Computed values

C on O's site near the interface of amorphous SiO2 on amorphous InGaZnO4 (model 2) (6.6 Å into the amorphous InGaZnO4 from interface 1) was studied in TASK (remark: one site in one model; shallow levels aren't counted; includes a wider rearrangement of the stack), where its preferred charge state for a Fermi level at the valence band top of amorphous InGaZnO4 equals 4 e and its stable charge q with the Fermi energy at the amorphous InGaZnO4 conduction-band edge equals -2 e.